First-principles data

| Compound | Symmetry | Case | Functional | Remark | Result |
|---|---|---|---|---|---|
| hafnia (HfO2) | Pca21 | Ti interstitial, at the energy minimum of the migration path | HSE06 | depends on the cell's size; the supercell may bias an open shell's anisotropy; not checked against measurements | lowest eigenvalue of the elastic dipole tensor in charge state +2, with the Fermi level at the VBM (positive for lattice expansion) 19.2 eV; middle of the three eigenvalues of the elastic dipole P, charge state q = +2, Fermi level pinned at the VBM, P > 0 for expansion 20.9 eV; elastic dipole tensor, max. principal value (q = +2, EF at VBM, > 0 for expansion) 34.1 eV |
| 3C-SiC | F-43m | interstitial Au, in the lowest form on its migration path | PBEsol | not checked against measurements | lowest eigenvalue of the elastic dipole tensor in charge state +1, with the Fermi level at the VBM (positive for lattice expansion) 23.3 eV; middle of the three eigenvalues of the elastic dipole P, charge state q = +1, Fermi level pinned at the VBM, P > 0 for expansion 23.9 eV; elastic dipole tensor, max. principal value (q = +1, EF at VBM, > 0 for expansion) 24.3 eV |
| aluminum nitride (AlN) | - | Ge-on-N substitution, most stable configuration of each charge state | r²SCAN | not checked against measurements | lowest eigenvalue of the elastic dipole tensor in charge state -1, with the Fermi level at the VBM (positive for lattice expansion) 18.2 eV; middle of the three eigenvalues of the elastic dipole P, charge state q = -1, Fermi level pinned at the VBM, P > 0 for expansion 31.0 eV; elastic dipole tensor, max. principal value (q = -1, EF at VBM, > 0 for expansion) 31.0 eV |
| monoclinic zirconium dioxide | P21/c | Te-on-O substitution, most stable configuration of each charge state | r²SCAN | not checked against measurements | lowest eigenvalue of the elastic dipole tensor in charge state +2, with the Fermi level at the VBM (positive for lattice expansion) 19.5 eV; middle of the three eigenvalues of the elastic dipole P, charge state q = +2, Fermi level pinned at the VBM, P > 0 for expansion 21.9 eV; elastic dipole tensor, max. principal value (q = +2, EF at VBM, > 0 for expansion) 27.9 eV |
| bixbyite indium(III) oxide | - | Ga interstitial, at the energy minimum of the migration path | HSE06 | a rival form or path lies close; not checked against measurements | lowest eigenvalue of the elastic dipole tensor in charge state +3, with the Fermi level at the VBM (positive for lattice expansion) 20.5 eV; middle of the three eigenvalues of the elastic dipole P, charge state q = +3, Fermi level pinned at the VBM, P > 0 for expansion 23.2 eV; elastic dipole tensor, max. principal value (q = +3, EF at VBM, > 0 for expansion) 26.7 eV |
| zinc oxide (ZnO) | - | Ge-on-Zn substitution, most stable configuration of each charge state | r²SCAN | not checked against measurements | lowest eigenvalue of the elastic dipole tensor in charge state +2, with the Fermi level at the VBM (positive for lattice expansion) 4.8 eV; middle of the three eigenvalues of the elastic dipole P, charge state q = +2, Fermi level pinned at the VBM, P > 0 for expansion 6.8 eV; elastic dipole tensor, max. principal value (q = +2, EF at VBM, > 0 for expansion) 6.8 eV |
| α-Al2O3 | R-3c | Si on Al's site next to interstitial O, in its lowest form at each charge | HSE06 | not checked against measurements | lowest eigenvalue of the elastic dipole tensor in charge state +1, with the Fermi level at the VBM (positive for lattice expansion) 4.3 eV; middle of the three eigenvalues of the elastic dipole P, charge state q = +1, Fermi level pinned at the VBM, P > 0 for expansion 10.3 eV; elastic dipole tensor, max. principal value (q = +1, EF at VBM, > 0 for expansion) 22.1 eV |
| rutile SnO2 | P42/mnm | Mg on Sn's site, in its lowest form at each charge | HSE06 | not checked against measurements | lowest eigenvalue of the elastic dipole tensor in charge state -2, with the Fermi level at the VBM (positive for lattice expansion) 0.3 eV; middle of the three eigenvalues of the elastic dipole P, charge state q = -2, Fermi level pinned at the VBM, P > 0 for expansion 1.0 eV; elastic dipole tensor, max. principal value (q = -2, EF at VBM, > 0 for expansion) 5.3 eV |